Calculated properties

Task: estimate the DFT-r2SCAN result for Bi-doped Si<sub>3</sub>Ge (P-4m2, 2.08% of Ge sites substituted, 2.5×10²⁰ cm⁻³) (ordered alloy, periodic neutral dopants on -42m-symmetry sites, pristine r2SCAN cell) (remark: not checked against measurements).
Answer: interatomic distance from Bi averaged over its first nearest neighbors (1NN) 2.632 Å, shift of Bi away from its nominal lattice site 0.00 Å and average first-shell distance around the replaced atom in the undoped lattice 2.396 Å

Task: estimate the DFT-r2SCAN result for heavily bismuth-doped InAs (F-43m, 1.1×10²¹ dopant atoms/cm³ on 6.25% of the arsenic sites) (dopants: neutral and periodic, lattice: undoped r2SCAN+rVV10, site symmetry: -43m) (remark: not checked against measurements).
Answer: interatomic distance from Bi averaged over its first nearest neighbors (1NN) 2.817 Å, shift of Bi away from its nominal lattice site 0.00 Å and average first-shell distance around the replaced atom in the undoped lattice 2.634 Å